We ran r²SCANh on CaAl9Bi2Sb7Te (R3m) and found that its magnetic moment per atom is 0.00 μB per atom.
When the (012) surface of Rb4Pd2PoSe2S (Pmm2) is calculated with r²SCAN+rVV10 (remark: may be polar), the surface energy σ is 0.45 J/m².
When a (100) slab of Be3Ru (Pmma, #51) is calculated with r2SCAN, the surface energy σ is 2.76 J/m².
We ran r²SCAN+U on NbMoO4 (P2/c) and found that its E_f is -2.61 eV per atom.
We ran r²SCAN's bands fitted to HSE06's (with spin-orbit coupling) on AuK2P (Cmcm, #63) (temperature: 600, bands: hse06, carriers: electrons, doping: 19) and found that its Eg used (HSE06+SOC) is 1.41 eV.
We ran r2SCAN on C4Hf3Zr (Pm-3m, #221) and found that its ω_log (r2SCAN) is 39.3 meV and its r2SCAN-calculated λ × mean-squared phonon energy is 503 meV².
We ran r²SCAN+rVV10 on C17H50Br (P1, #1) and found that its density is 0.91 g/cm^3, its energy relative to competing phases is 43 meV per atom, its cohesive energy is 3.86 eV per atom and its density of states at the Fermi energy is 0.02 per eV per atom.
We ran r2SCAN on AlCoScSi (Cmc21, #36) and found that its magnetic moment per atom is 0.00 μB per atom.
When CrNbO4 (P2/c, #13) is calculated with PBEsol+U (remark: without LO-TO splitting), the highest-frequency Γ mode without LO–TO splitting is 785 cm-1.
We ran r2SCAN on B2S3Si (Im-3, #204) and found that its calculated Eg is 0.11 eV.
We ran r2SCAN on C2HfTa (R-3m, #166) and found that its square root of the Fermi-surface average of v_F² is 8.30 10⁵ m/s, its ħω_p,a is 6.30 eV, its ħω_p,b is 6.30 eV and its ωp,c is 6.67 eV.
When AlFe2V (Fm-3m, #225) is calculated with r2SCAN, the ion-clamped dielectric constant (r²SCAN) is 33.24.
We ran PBEsol on the (100) surface of TiMo2Ge (Fm-3m) and found that its surface energy σ is 1.86 J/m².
When LaO(O3) (Pmn21) is calculated with r²SCAN+rVV10, the density is 4.82 g/cm^3, the energy relative to competing phases is 175 meV per atom and the cohesive energy is 4.90 eV per atom.
In experiments on ClLi (NaCl type, Fm-3m), the cohesive energy is 3.58 eV per atom. In experiments on ClLi (cubic, Fm-3m), the density is 2.07 g/cm³ (298 K). We ran r2SCAN on zinc-blende ClLi and found that its density is 1.72 g/cm^3, its energy relative to competing phases is 6 meV per atom and its cohesive energy is 3.50 eV per atom.
When HfPbS3 (Pnma, #62) is calculated with r²SCAN+rVV10, the shear elastic modulus is 40 GPa and the elastic modulus is 104 GPa.